First-principles data

r2SCAN with HSE06 band edges run on Ti2PtBa4O10 in Cmce (remark: only lower bounds) finished: p type limit above valence band = 0.43 eV, n type limit below conduction band = 1.39 eV
r2SCAN with HSE06 band edges run on Li5TlO4 in P42/nmc finished: p type limit above valence band = 1.54 eV, n type limit below conduction band = 0.39 eV
r2SCAN with HSE06 band edges run on Ge(SeO3)2 in P21/c finished: p type limit above valence band = 1.11 eV, n type limit below conduction band = 1.26 eV
r2SCAN with HSE06 band edges run on AgCd2GaS4 in Pmn21 finished: p type limit above valence band = 0.70 eV, n type limit below conduction band = 0.24 eV
r2SCAN with HSE06 band edges run on Ga2Si2O7 in P2_1/c (remark: only lower bounds) finished: p type limit above valence band = 1.33 eV, n type limit below conduction band = 0.46 eV
r2SCAN with HSE06 band edges run on BaSr2AlO4F in I4/mcm (remark: only lower bounds) finished: p type limit above valence band = 0.40 eV, n type limit below conduction band = 1.80 eV
r2SCAN with HSE06 band edges run on MoTeO6 in R-3 (remark: only lower bounds) finished: p type limit above valence band = 1.95 eV, n type limit below conduction band = 0.34 eV
r2SCAN with HSE06 band edges run on lithium orthoniobate (Li3NbO4) in I-43m (remark: only lower bounds) finished: p type limit above valence band = 1.36 eV, n type limit below conduction band = 0.14 eV
r2SCAN+rVV10 with HSE06 band edges run on Al4Sb3As in P-43m finished: p type limit above valence band = -0.45 eV, n type limit below conduction band = -0.44 eV
r2SCAN+rVV10 with HSE06 band edges run on GaAgSiSe4 in I-4 finished: p type limit above valence band = 0.21 eV, n type limit below conduction band = 1.17 eV
r2SCAN+rVV10 with HSE06 band edges run on α-lead(II) oxide in P4/nmm finished: p type limit above valence band = 0.04 eV, n type limit below conduction band = -0.58 eV
r2SCAN with HSE06 band edges run on CrVO4-type InPO4 in Cmcm (remark: only lower bounds) finished: p type limit above valence band = 0.75 eV, n type limit below conduction band = -0.56 eV
r2SCAN+rVV10 with HSE06 band edges run on tellurium (Te) in R-3 finished: p type limit above valence band = -0.16 eV, n type limit below conduction band = 0.28 eV
r2SCAN+rVV10 with HSE06 band edges run on Te2SO7 in Pmn2_1 finished: p type limit above valence band = 0.98 eV
r2SCAN with HSE06 band edges run on Bi10O24Se3 in C2 finished: p type limit above valence band = 1.59 eV
r2SCAN+rVV10 with HSE06 band edges run on Zn2HgSe3 in Cc finished: p type limit above valence band = -0.29 eV, n type limit below conduction band = -0.10 eV
r2SCAN+rVV10 with HSE06 band edges run on LaSbS2Br2 in P2_1/c (remark: only lower bounds) finished: p type limit above valence band = 0.50 eV, n type limit below conduction band = 0.70 eV
r2SCAN with HSE06 band edges run on YAG (Y3Al5O12) in Ia-3d (remark: only lower bounds) finished: p type limit above valence band = 0.84 eV, n type limit below conduction band = -0.16 eV
r2SCAN with HSE06 band edges run on fergusonite yttrium niobate (remark: only lower bounds) finished: p type limit above valence band = 1.26 eV, n type limit below conduction band = 0.42 eV
r2SCAN with HSE06 band edges run on enargite-type copper selenophosphate finished: p type limit above valence band = -1.02 eV, n type limit below conduction band = 0.64 eV
r2SCAN+rVV10 with HSE06 band edges run on β-germanium disulfide in P2_1/c (remark: only lower bounds) finished: p type limit above valence band = 0.23 eV, n type limit below conduction band = -0.07 eV
r2SCAN+rVV10 with HSE06 band edges run on Au2Se3O10 in Cmc2_1 finished: p type limit above valence band = 0.56 eV, n type limit below conduction band = -1.17 eV
r2SCAN with HSE06 band edges run on BeMgSe2 in I-42d finished: p type limit above valence band = -0.12 eV, n type limit below conduction band = 0.40 eV
r2SCAN with HSE06 band edges run on monocalcium aluminate (CaAl2O4) in P2_1/m finished: p type limit above valence band = 0.80 eV, n type limit below conduction band = 1.21 eV